DFT results

[CCSD(T)//ωB97X-D3(BJ)] gas-phase dissociative ionization e⁻ + Te(SiMe3) → Te⁺ + SiMe3 + 2 e⁻ (remark: not checked against measurements): 0 K thermochemical threshold energy = 11.70 eV
[ωB97M-V//ωB97X-D3(BJ)] the gas-phase ion-pair formation e⁻ + FeF → Fe⁺ + F⁻ + e⁻ (remark: not checked against measurements; a ground state's spin is unsure): 0 K thermochemical threshold energy = 9.23 eV
[r2SCAN-D4//ωB97X-D3(BJ)] gas-phase electron-impact dissociative ionization PdBr + e⁻ → Pd⁺ + Br + 2e⁻ (remark: not checked against measurements; includes a large, rough spin-orbit shift): 0 K thermochemical threshold energy = 11.13 eV
[PBE0-D3(BJ)//ωB97X-D3(BJ)] gas-phase dissociative electron attachment e⁻ + SnCl4(NHMe2) → SnCl4⁻ + HNMe2 (remark: not checked against measurements): 0 K thermochemical threshold energy = -1.66 eV
[PBE0-D3(BJ)//ωB97X-D3(BJ)] the gas-phase dissociative ionization e⁻ + SnH2(NMe2) → SnH2⁺ (as loosely held pieces) + NMe2 + 2 e⁻ (remark: not checked against measurements): 0 K thermochemical threshold energy = 9.35 eV
[PBE0-D3(BJ)//ωB97X-D3(BJ)] gas-phase dissociative electron attachment e⁻ + ZnMe2(NCMe) → ZnMe(NCMe) + CH3⁻, NCMe: acetonitrile (remark: not checked against measurements): 0 K thermochemical threshold energy = 2.99 eV
[PBE0-D3(BJ)//ωB97X-D3(BJ)] the gas-phase ion-pair formation e⁻ + AlH2(NEtMe) → AlH(NEtMe)⁺ + H⁻ + e⁻ (remark: not checked against measurements): 0 K thermochemical threshold energy = 9.12 eV
[B2GP-PLYP-D3(BJ)//ωB97X-D3(BJ)] the gas-phase dissociative ionization e⁻ + Mo(CO)(PF3) → Mo(CO) + PF3⁺ + 2 e⁻ (remark: not checked against measurements; a ground state's spin is unsure): 0 K thermochemical threshold energy = 13.20 eV
[PBE0-D3(BJ)//ωB97X-D3(BJ)] the gas-phase ion-pair formation e⁻ + HfCpF3 → HfF3⁺ + Cp⁻ + e⁻ (remark: not checked against measurements): 0 K thermochemical threshold energy = 10.58 eV
[B2GP-PLYP-D3(BJ)//ωB97X-D3(BJ)] gas-phase reaction e + RhF₂ → RhF + F⁺ + 2e (remark: not checked against measurements): 0 K thermochemical threshold energy = 21.73 eV
[B2GP-PLYP-D3(BJ)//ωB97X-D3(BJ)] gas-phase dissociative electron attachment e⁻ + Co(acac)3 → Co(acac)2⁻ + acac, acac: acetylacetonato (remark: not checked against measurements; a ground state's spin is unsure; spin-contaminated; an electronic state is unsure): 0 K thermochemical threshold energy = 2.49 eV
[PBE0-D3(BJ)//ωB97X-D3(BJ)] gas-phase dissociative ionization e⁻ + HfCp2(OMe) → HfCp2⁺ + OCH3 + 2 e⁻ (remark: not checked against measurements): 0 K thermochemical threshold energy = 10.13 eV
[r2SCAN-D4//ωB97X-D3(BJ)] the gas-phase dissociative electron attachment e⁻ + RuH2(CO)3 → RuH(CO)3 + H⁻ (remark: not checked against measurements): 0 K thermochemical threshold energy = 2.23 eV
[B2GP-PLYP-D3(BJ)//ωB97X-D3(BJ)] the gas-phase dissociative ionization e⁻ + BMeBr → BMe⁺ + Br + 2 e⁻ (remark: not checked against measurements): 0 K thermochemical threshold energy = 11.95 eV
[ωB97M-V//ωB97X-D3(BJ)] gas-phase dissociative ionization e⁻ + HfCl3(OPh) → HfCl2(OPh)⁺ + Cl + 2 e⁻ (remark: not checked against measurements): 0 K thermochemical threshold energy = 12.43 eV
[r2SCAN-D4//ωB97X-D3(BJ)] dissociative electron capture by gaseous SiFBrI to give SiBrI + F⁻ (remark: not checked against measurements): 0 K thermochemical threshold energy = 1.61 eV
[r2SCAN-D4//ωB97X-D3(BJ)] gas-phase dissociative electron attachment e⁻ + InMe2(OH) → InMe(OH)⁻ + CH3 (remark: not checked against measurements): 0 K thermochemical threshold energy = 0.79 eV
[CCSD(T)//ωB97X-D3(BJ)] gas-phase dissociative electron attachment e⁻ + SiMe(NH2) → Si(NH2) + CH3⁻ (remark: not checked against measurements): 0 K thermochemical threshold energy = 3.04 eV
[ωB97M-V//ωB97X-D3(BJ)] gas-phase dissociative electron attachment e⁻ + nPrCHO → nPr + HCO⁻, parent molecule: butanal (remark: not checked against measurements): 0 K thermochemical threshold energy = 3.19 eV
[CCSD(T)//ωB97X-D3(BJ)] the gas-phase dissociative electron attachment e⁻ + MgH(iPr) → MgH⁻ + iPr (remark: not checked against measurements): 0 K thermochemical threshold energy = 1.36 eV
[PBE0-D3(BJ)//ωB97X-D3(BJ)] gas-phase dissociative electron attachment e⁻ + ZnEt(NHtBu) → Zn(NHtBu) + C2H5⁻ (remark: not checked against measurements): 0 K thermochemical threshold energy = 3.25 eV
[r2SCAN-D4//ωB97X-D3(BJ)] gas-phase dissociative ionization e⁻ + n-C5H12 → CH3CH2CHCH2CH3⁺ + H + 2 e⁻, parent molecule: pentane: 0 K thermochemical threshold energy = 11.06 eV
[r2SCAN-D4//ωB97X-D3(BJ)] polar dissociation of an isolated C₂HF₅ molecule to CHF₂CF₂⁺ and F⁻ by electron impact, parent molecule: pentafluoroethane (remark: not checked against measurements): 0 K thermochemical threshold energy = 10.92 eV
[ωB97M-V//ωB97X-D3(BJ)] gas-phase reaction e + FeI(CO)₃ → CO⁺ + FeI(CO)₂ + 2e (remark: not checked against measurements; a ground state's spin is unsure): 0 K thermochemical threshold energy = 14.81 eV